Computed values

DFT-r2SCAN run on Ti5Pt3 (space group No. 115) finished: computed E_gap with SO coupling = 0.00 eV
DFT-r2SCAN run on K2TlCu3F12 (space group C2/m) finished: computed E_gap with SO coupling = 0.00 eV